| Formula | Space group | Case | Method | Result |
|---|---|---|---|---|
| YSeH | P-6m2 | +0.5% biaxial strain in the (0001) plane | GW (G0W0@LDA) | calculated band gap 2.2 eV |
| HfMo2CN2 | No. 156 | - | LAK | density of states within about 0.2 eV of the Fermi level 0.499 states/eV per atom |